## short-circuited Ir(111)/Hf0.5Zr0.5O2(111)/Ir(111) capacitor with the film in the ferroelectric Pca2_1 phase, 6 cation planes thick, ordered alloy, fcc Ir strained to fit the film, abrupt single-domain model, polarization counted from cubic fluorite, polarized from bottom to top, with one O vacancy just above cation plane 5 from the bottom (by its place in the cubic fluorite), on a site that is threefold in the bulk, one per 45 Å², neutral cell
LDA on r2SCAN+rVV10 geometries results
remark: not checked against measurements; the vacancy moved to another sort of site, and these values are for that one
ΔE_vac (ref. O2, 0 K, uncorrected): 3.51 eV

## polar Pca2_1 ZrO2(111) slab between the (0001) faces of two ruthenium electrodes shorted together, 6 cation planes thick, hcp Ru strained to fit the film, abrupt single-domain model, polarization counted from cubic fluorite, polarized from bottom to top, with one O vacancy just above cation plane 1 from the bottom (by its place in the cubic fluorite), on a site that is threefold in the bulk, one per 46 Å², neutral cell
PBEsol on r2SCAN+rVV10 geometries results
remark: not checked against measurements; the vacancy moved to another sort of site, and these values are for that one
ΔE_vac (ref. O2, 0 K, uncorrected): 3.44 eV

## wurtzite Al0.67Sc0.33N(0001) capacitor with short-circuited Pt(111) electrodes, 8 cation planes thick, ordered alloy with zigzag chains of the rarer cation, fcc Pt strained to fit the film, abrupt single-domain model, polarized from bottom to top, with one N vacancy in the layer of cation plane 3 from the bottom, one per 55 Å², neutral cell
RPBE on r2SCAN+rVV10 geometries results
remark: not checked against measurements
ΔE_vac (ref. N2, 0 K, uncorrected): 3.03 eV